Q: What does harmonic phonons (r²SCAN+U, with PBEsol+U's Born charges) give for SrMn2O3 (Immm) (element: O)?
A: The 1D u_rms(O) at 0 K (r2SCAN+U) is 0.061 angstrom and the 1D u_rms(O) at 298 K (r2SCAN+U) is 0.093 angstrom.